At the PET-MAD-S 1.6 (machine-learned potential) level, Ta$_2$NbMo$_3$ [R$\bar{3}$m, rhombohedral] shows a stiffness matrix element C44 of 57.56 GPa, a Poisson's ratio (Voigt–Reuss–Hill average) of 0.368, an isotropic aggregate V$_P$ of 4.572 km/s, a speed of sound (shear waves, polycrystal) of 2.091 km/s and a Debye temperature Θ$_D$ from the average sound velocity of 272.1 K. According to LAK, Ca2N2Br [C2/c] has a calculated bandgap of 0.00 eV. At the r2SCAN+D3(BJ) level, C4H5NO3 [P212121] (at 4 GPa) (remark: doubtful) shows a conduction-band effective mass of 4.62 m0. According to RS-DDH, Cs$_2$PtIClBr$_2$ [Pm, monoclinic] has a calculated bandgap of 4.41 eV. According to HSE06+D3(BJ), SNF [P$\bar{4}$2$_1$c, tetragonal] (under 3 GPa) has a calculated bandgap of 4.72 eV. According to WC, 2H-copper aluminum dioxide [P6$_3$/mmc, hexagonal] (+4.5% shear, axes [1$\bar{1}$00] and [0001]) has a calculated minimum vertical band gap of 2.516 eV. According to PBEsol, ordered NiSi$_{0.5}$Ge$_{0.5}$ [Fm$\bar{3}$m, cubic] (under 8 GPa) has a min. optical phonon freq. at Γ (imag. as negative) of 145.5 cm^-1. At the PBEsol level, Pb$_2$Cd$_3$SnS$_6$ [P3m1, trigonal] shows a stiffness matrix element C33 of 104.4 GPa, a stiffness matrix element C44 of 39.27 GPa, a median of the energy distribution of optical transitions of 2.887 eV, a Poisson's ratio (Voigt–Reuss–Hill average) of 0.309, an isotropic aggregate V$_P$ of 4.131 km/s and a speed of sound (shear waves, polycrystal) of 2.171 km/s. At the PBEsol level, BeAg2VSe4 [#82] shows a heat of formation of -0.36 eV per atom. According to rVV10, C6H12S2 [P-1] (at 1 GPa) has a cell volume per atom of 9.1 Å3/atom. At the r2SCAN level, Ru3Sn4 [R-3m] shows a min. optical phonon freq. at Γ (imag. as negative) of 87.21 cm^-1. According to MACE-MPA-0 (machine-learned potential), NiVO3 [R-3] has a min. optical phonon freq. at Γ (imag. as negative) of -41.08 cm^-1. At the HSE06 level, TiRhCu$_2$Ni$_2$ [Imm2, orthorhombic] shows a calculated bandgap of 0.00 eV. At the optB86b-vdW level, VSi$_2$C$_3$ [Cm, monoclinic] shows a net spin moment of 0.15 μB per atom. At the HSE06 level, Zr8Ru3Pd [P4/mmm] (on the lattice of Ti8Ru3Pd) shows an average DOS within approximately ±0.4 eV of the Fermi level of 0.510 states/eV per atom. At the HSE06 level, Ca3In3Si2TaO14 [P321] (on the lattice of Ca3Ga3Si2TaO14) shows a conduction-band effective mass of 0.54 m0. At the HSE06 level, V$_5$Pd [C2/m, monoclinic] (-2.25% biaxial strain parallel to (001), zero out-of-plane strain) shows an average DOS within approximately ±0.2 eV of the Fermi level of 0.519 states/eV per atom, a strain-induced change in total energy of 20.99 meV per atom and an average in-plane stress (σ$_{xx}$ + σ$_{yy}$)/2 (tensile > 0) of -12.10 GPa. According to LDA, a sheet of ordered SnSe$_{0.5}$Te$_{0.5}$ (+2.4% in-plane biaxial strain) has a valence band maximum below the vacuum level of 4.40 eV. According to PBEsol, V$_9$Nb$_2$ [C2/m, monoclinic] (under 6 GPa) has an average DOS within approximately ±0.4 eV of the Fermi level of 1.515 states/eV per atom. At the LDA level, Ta$_2$WGe$_2$ [P4/mbm, tetragonal] (+1.5% (001) biaxial strain) shows a cell volume per atom of 15.7 Å3/atom. At the HSE06 level, Ti$_5$Se$_4$ [I4/m, tetragonal] shows a cell volume per atom of 17.8 Å3/atom. At the LDA level, Ag$_3$HfF$_7$ [R3m, rhombohedral] shows a cell volume per atom of 13.0 Å3/atom. According to r2SCAN+D3(BJ), Sc$_3$SiS$_2$ [Immm, orthorhombic] (+1% (001) biaxial strain) has a cell volume per atom of 18.6 Å3/atom. At the PBEsol level, Rb$_4$CuAu$_3$O$_8$ [Cm, monoclinic] (under 0.5 GPa) (remark: doubtful: two programs disagree under PBEsol) shows a calculated minimum vertical band gap of 0.653 eV.